crystal, space group, case, theory, remark, result
ScZrCu2, "P4mm, tetragonal", -, PBEsol, -, elastic stiffness constant C13 87.45 GPa; elastic stiffness constant C33 143.1 GPa; elastic stiffness constant C44 63.80 GPa; Poisson's ratio (Voigt–Reuss–Hill average) 0.310; longitudinal sound speed in the polycrystalline material 5.050 km s⁻¹; S-wave velocity of the polycrystalline material 2.651 km s⁻¹
Ti2Sn, "P6_3/mmc, hexagonal", +1.5% biaxial strain in the (0001) plane, LDA, -, average DOS within approximately ±0.2 eV of the Fermi level 0.619 states/eV per atom; strain energy Es 6.775 meV/atom; ⟨σ∥⟩ (tension positive) 4.645 GPa
TaSi2C3, "P3m1, trigonal", +2% uniaxial strain along [0001], LDA+SOC, -, average DOS within approximately ±0.2 eV of the Fermi level 0.436 states/eV per atom
PbSnTe2, R3m, "+2.4% uniaxial strain along [1-100], other dimensions held", HSE06, -, calculated band-gap energy 0.8 eV
BaSnF6, "R-3m, rhombohedral", -, PBEsol, without LO-TO splitting, highest phonon wavenumber at q = 0 (without LO–TO splitting) 565 cm^-1
BiO2, "C2/c, monoclinic", -0.8% uniaxial strain along [100], r2SCAN, without LO-TO splitting, highest phonon wavenumber at q = 0 (without LO–TO splitting) 663 cm^-1
BaZrCo2, "P4/mmm, tetragonal", -, HSE06, -, compression modulus 49 GPa
Si2Se2SO, "C2, monoclinic", -, r2SCAN, -, lattice parameter a 10.02 Å; length of lattice vector b 5.932 Å; unit cell dimension c 5.241 Å; ρ 3.216 g/cm^3; average nearest-neighbour interatomic distance 1.932 Å; S–neighbour distance averaged over the 2 closest atoms 2.138 Å
NaFeO6I, P312, -, PBEsol, -, minimum optical phonon frequency ω_min at the Γ point (imaginary modes negative) 143.3 cm^-1
SrCaAgP, "F-43m, cubic", -, PET-OMAD-S (machine-learned potential), -, minimum optical phonon frequency ω_min at the Γ point (imaginary modes negative) 89.15 cm^-1
InSn, Fddd, -, PBEsol, -, average DOS within approximately ±0.4 eV of the Fermi level 0.501 states/eV per atom
AgGa5S4Se4, "P-42m, tetragonal", -, PET-OMat-S (machine-learned potential), -, cell volume per atom 24 Å3/atom
AuGeAs2, "C2/m, monoclinic", at 5 GPa, r2SCAN+SOC, -, cell volume per atom 19 Å3/atom
In3TePS, "P3m1, trigonal", -, PBEsol, -, "directionally averaged bare plasma frequency 5.921 eV; ħω_p,ab 5.891 eV; c-axis unscreened plasma energy 5.979 eV; bulk resistivity × MFP, directional mean 15.16 10⁻¹⁶ Ω m²; in-plane ρ0 × λ (⊥ c) 15.30 10⁻¹⁶ Ω m²; ρ0λ along c 14.89 10⁻¹⁶ Ω m²"
MgCd3Sn2O8, R-3m, -, r2SCAN, doubtful, direction-averaged hole mass mh (harmonic mean) 2.281 mₑ
Ba2RhNbO6, "Fm-3m, cubic", -, MS2, -, calculated band-gap energy 1.6 eV